Calculated properties

chalcopyrite CuAlSe2 in I-42d, #122
functional: r²SCAN
rms displacement along one axis at 298 K (Cu): 0.129 Å
rms displacement along one axis at 298 K (Al): 0.096 Å
rms displacement along one axis at 298 K (Se): 0.095 Å

PbHoCuSe3 in Pnma, #62
functional: r²SCAN
rms displacement along one axis at 298 K (Pb): 0.177 Å
rms displacement along one axis at 298 K (Ho): 0.097 Å
rms displacement along one axis at 298 K (Cu): 0.130 Å
rms displacement along one axis at 298 K (Se): 0.100 Å

Sr2LaBiO6 in P21/c, #14
functional: r²SCAN
rms displacement along one axis at 298 K (Sr): 0.095 Å
rms displacement along one axis at 298 K (La): 0.075 Å
rms displacement along one axis at 298 K (Bi): 0.060 Å
rms displacement along one axis at 298 K (O): 0.105 Å

Rb2(N3)I in P4/mbm, #127
functional: r²SCAN+rVV10
rms displacement along one axis at 298 K (Rb): 0.150 Å
rms displacement along one axis at 298 K (N): 0.151 Å
rms displacement along one axis at 298 K (I): 0.146 Å

BaLaCuTe2Se in Cmcm, #63
functional: r²SCAN+rVV10
rms displacement along one axis at 298 K (Ba): 0.111 Å
rms displacement along one axis at 298 K (La): 0.094 Å
rms displacement along one axis at 298 K (Cu): 0.169 Å
rms displacement along one axis at 298 K (Te): 0.100 Å
rms displacement along one axis at 298 K (Se): 0.097 Å

CaBi2Ta2O9 in Cmc21, #36
functional: r²SCAN
rms displacement along one axis at 298 K (Ca): 0.079 Å
rms displacement along one axis at 298 K (Bi): 0.089 Å
rms displacement along one axis at 298 K (Ta): 0.057 Å
rms displacement along one axis at 298 K (O): 0.087 Å

Pb(SCN)2 in C2/c, #15
functional: r²SCAN+rVV10
rms displacement along one axis at 298 K (Pb): 0.140 Å
rms displacement along one axis at 298 K (C): 0.136 Å
rms displacement along one axis at 298 K (N): 0.152 Å
rms displacement along one axis at 298 K (S): 0.171 Å

CsCaP3O9 in Pnma
functional: r²SCAN
rms displacement along one axis at 298 K (Cs): 0.145 Å
rms displacement along one axis at 298 K (Ca): 0.093 Å
rms displacement along one axis at 298 K (P): 0.101 Å
rms displacement along one axis at 298 K (O): 0.136 Å